Simulation summary

At the DFT-PBE level, TlLi₃Se (space group No. 139) shows a volume of 20 Å³/atom.

At the r2SCAN+rVV10 level, CaNaSb (space group No. 62) shows a volume of 29 Å³/atom.